Simulation summary

| compound | space group | case | functional | remark | result |
|---|---|---|---|---|---|
| Ba2Pd4InSn | P-3m1 | - | DFT-r2SCAN | metallic, and in good metals electrons carry most of the heat | bulk over shear modulus 2.37; longitudinal sound speed 3.42 km/s; transverse sound speed 1.77 km/s; mean sound speed 1.99 km/s; Debye temperature 200 K; minimum lattice thermal conductivity 0.44 W/(m K) |
| orthorhombic MoTa$_7$ | Pmmm, #47 | - | DFT-r2SCAN | - | width of hyperbolic range 0.00 eV; mean interband ε2 from 800 to 2500 nm 35 |
| orthorhombic Ca$_3$Cl$_2$O$_5$W | Pnma, #62 | - | r2SCAN shifted to the HSE06 gap | - | onset of direct absorption at 1 per μm 5.34 eV; theoretical onset above band gap 0.29 eV; onset of direct absorption at 10 per μm 5.59 eV; direct absorption at 589 nm 0.00 per μm; efficiency of an ideal solar cell 0.5 μm thick by direct absorption 0.0 % |
| monoclinic CuO$_8$Rh$_3$Sr$_2$ | Cm, #8 | - | DFT-r2SCAN | - | formation energy -1.50 eV per atom |
| orthorhombic O$_5$Ra$_2$Sc$_2$ | Pbam, #55 | - | DFT-r2SCAN | - | distance to the next valence band 0.00 eV |
| Zr2AgC | R-3m | - | DFT-r2SCAN | - | magnetic moment 0.17 μB per atom |
| orthorhombic Eu$_3$CmV$_4$O$_{16}$ | C222, #21 | - | DFT-HSE06 | - | theoretical band gap 3.08 eV |
| monoclinic CaFeO$_{12}$P$_4$ | C2/c, #15 | - | r2SCAN+U | - | elastic constant (C46) -9.7 GPa |
| monoclinic Al$_2$Ru$_3$Sc$_2$ | C2/m, #12 | ruthenium-99 Mössbauer spectra | DFT-r2SCAN | - | mean isomer shift against Ru metal -0.20 mm/s |
| Rb6BrCl2F3 | C2/m | - | r2SCAN+rVV10 | - | mean Bader charge (Rb) 0.86 e; mean Bader charge (Br) -0.81 e; mean Bader charge (Cl) -0.84 e; mean Bader charge (F) -0.89 e |
| tetragonal C$_2$CoSc | P4/nmm, #129 | - | DFT-r2SCAN | - | elastic constant (C11) 358 GPa; elastic constant (C12) 157 GPa; elastic constant (C13) 120 GPa; elastic constant (C33) 439 GPa; elastic constant (C44) 82.1 GPa; elastic constant (C66) 189 GPa |
| orthorhombic O$_6$Pd$_3$Sc | Cmmm, #65 | - | DFT-r2SCAN | - | shear modulus 63.3 GPa; Young's modulus 172 GPa; Poisson ratio 0.36; density 6.71 g/cm³; hydrostatic bulk modulus 205 GPa; universal anisotropy index 0.82 |
| rhombohedral NbO$_{12}$P$_3$Ti | R3c, #161 | - | DFT-r2SCAN | - | nearest neighbours (P–O) 1.51 Å; nearest neighbours (Ti–O) 1.91 Å; nearest neighbours (Nb–O) 1.94 Å |
| tetragonal CHf$_2$Ni$_2$Rh$_4$ | I4/mmm, #139 | - | DFT-r2SCAN | metallic, and in good metals electrons carry most of the heat | bulk over shear modulus 2.37; longitudinal sound speed 5.42 km/s; transverse sound speed 2.81 km/s; mean sound speed 3.15 km/s; Debye temperature 395 K; minimum lattice thermal conductivity 1.1 W/(m K) |
| monoclinic K$_3$Np$_2$S$_6$Ti | C2/m, #12 | - | DFT-r2SCAN | - | electron mass (along b) 0.30 m_e; electron mass (at 4° from the normal to the bc plane) 0.90 m_e; electron mass (at 4° from c) 2.3 m_e |
| rhombohedral Fe$_3$MnTi$_2$ | R$\bar{3}$m, #166 | - | DFT-r2SCAN | - | magnetisation 0.99 T; spin polarisation at Fermi level -1 % |